DFT results

Within MS1, a neutral vacant Hf site (next to 6 Hf, 3 Nb and 3 Ti) in C4 Hf2 Nb3 Ti3 (P3m1, #156) (48-atom cell, chemical potentials of the pure elements) (remark: doubtful: it includes the strain energy of another functional's geometry) is found to have a formation energy E<sub>f</sub> of 2.55 eV. Within HSE, the (10-11) facet of Pd2 Pt1 Te6 (R-3, #148) (11.3 Å slab) is found to have a work function of 4.99 eV. F4 Fr5 H1 (I4/m, #87) was studied in r²SCAN (remark: doubtful), where its hole effective mass (harmonic mean over directions) equals 1.435 m_0. A neutral S vacancy in Ca3STe2 (P63/mmc) (36-atom cell, from the pure elements) was studied in AM05 (remark: doubtful: it includes the strain energy of another functional's geometry), where its formation energy E<sub>f</sub> equals 4.53 eV. A 2D slab of Mn2 S6 Ta1 (C2/m, #12) (1-layer) was studied in LDA (remark: doubtful: the k-mesh, or the interpolation on it, may be too coarse), where its net magnetization equals 0.58 μ_B/atom. Within GGA-PBEsol, Ni1 Pd2 Sc4 Zn1 (R-3m, #166) is found to have a density of states N(E) averaged over approximately E<sub>F</sub> ± 0.2 eV of 0.765 states/eV per atom, a G<sub>VRH</sub> of 34.70 GPa, a modulus of elasticity (Hill average) of 94.32 GPa, a single-crystal elastic constant C11 of 165.5 GPa, a single-crystal elastic constant C12 of 89.59 GPa and a single-crystal elastic constant C13 of 79.75 GPa. Within LDA, Ti4 Zn1 (Fmmm, #69) is found to have a density of states N(E) averaged over approximately E<sub>F</sub> ± 0.4 eV of 1.283 states/eV per atom. Within HSE, a neutral Zn vacancy (site 2 of 3) in PbCdZn6Se8 (P-42m) (32-atom cell) (remark: doubtful: the run may have ended in a false, metastable or unconverged electronic or spin state) is found to have a computed maximum gap around the Fermi energy of 1.076 eV and a computed occupied-unoccupied gap of 0.000 eV. A neutral Mo vacancy (next to 6 Al and 8 Mo) in Mo4Al3 (I4/mmm) (35-atom cell, Al-rich) was studied in GGA-PBEsol, where its formation energy E<sub>f</sub> equals 2.71 eV. Within r²SCAN, a substitutional Si impurity at the Al site in MnCu<sub>2</sub>Al Heusler alloy (Fm-3m, #225) (Si doping level: 25%) is found to have a density of states N(E) averaged over approximately E<sub>F</sub> ± 0.4 eV of 0.286 states/eV per atom, a M<sub>tot</sub> per cell of 15.13 Bohr magnetons and a largest local magnetic moment (spin contribution) of 3.896 Bohr magnetons. Al1 La1 Si2 (P-3m1, #164) was studied in GGA-PBEsol, where its density of states N(E) averaged over approximately E<sub>F</sub> ± 0.2 eV equals 0.315 states/eV per atom. TiPd2Zn (I4/mmm) was studied in r²SCAN (remark: doubtful: the average over energy may be far from the value at the Fermi level itself, and can even change the other way), where its density of states N(E) averaged over approximately E<sub>F</sub> ± 0.4 eV equals 0.726 states/eV per atom.